DFT results

BEEF-vdW run on Cr2GaC MAX phase (P63/mmc), Y substituting for Cr, 1 in 16 (remark: doubtful: it includes the strain energy of another functional's geometry) finished: substitution energy = 0.7 eV
DFT (PBEsol) run on Sc3Ru2In3 (P-62m), In-site Ga (Ga_In), 1 out of 9 finished: substitution energy = -0.1 eV
r2SCAN meta-GGA run on CaYCuTe3 (P21/m), (010) slab, d_slab = 4.2 Å finished: E_surf = 0.5 J m-2
r2SCAN+rVV10 run on SrRuFeGe2 (I-4m2), neutral Fe vacancy (V_Fe), 25-atom simulation cell, with respect to the elemental phases (remark: doubtful: it includes the strain energy of another functional's geometry) finished: formation energy E_f = 0.8 eV
r2SCAN+D3(BJ)-ATM run on Ti2Ag (I4/mmm), Ag-site Na (Na_Ag), 1 out of 9 finished: substitution energy = 1.6 eV
HSEsol run on wurtz-stannite Cu2HgSiS4 finished: calculated largest energy gap near the Fermi level = 1.729 eV, calculated energy gap between occupied and unoccupied states = 1.729 eV
r2SCAN meta-GGA run on Cd5S2Se3 (Cm), neutral Se vacancy (V_Se) (site 2 of 3), 30-site supercell finished: calculated largest energy gap near the Fermi level = 1.364 eV, calculated energy gap between occupied and unoccupied states = 1.364 eV
HSEsol run on Fe2Pt3 (Fdd2), (100) surface, 4.6 Å film finished: calculated bandgap = 0.0 eV
PBEsol+D3 run on Mg2SSe (I-42d) finished: calculated bandgap = 2.9 eV
r2SCAN meta-GGA run on Mg2BeCd3Te6 (P3m1), Te-site Sb (Sb_Te) (site 3 of 6), x_Sb = 16.7% finished: unit cell dimension a = 4.446 Å, lattice parameter c = 22.83 Å, mean distance between the dopant and its 4 nearest neighbours = 2.842 Å, volume change per atom = -0.438 %
r2SCAN meta-GGA run on CaFe2Si2 (I4/mmm), (101) slab, d_slab = 7.2 Å finished: work function φ = 4.4 eV
DFT (PBEsol) run on Mg3Y4Co2 (P2/m) finished: average DOS within approximately ±0.4 eV of the Fermi level = 0.924 states/eV per atom